Computed values

Within PBE, Ta2Zr (Fmmm) is found to have a speed of sound (shear waves, polycrystal) of 1.798 km/s and a θ_D^el of 223.7 K.
Within PET-OMAD-S (machine-learned potential), ScTi6V (P-6m2) is found to have a G_Hill of 46.99 GPa, an isotropic Young's modulus in the Voigt–Reuss–Hill (VRH) scheme of 122.6 GPa, an elastic modulus C11 of 170.0 GPa, an elastic modulus C12 of 72.92 GPa, an elastic modulus C13 of 65.74 GPa and an elastic modulus C33 of 191.9 GPa.
Within PBE, AlCoNiPt (P4mm) is found to have a volume of 12.6 A^3/atom.
Within PBE, O7ScSi2Y (C2) ((010) biaxial strain, ε = +2%) is found to have a volume of 12.7 A^3/atom.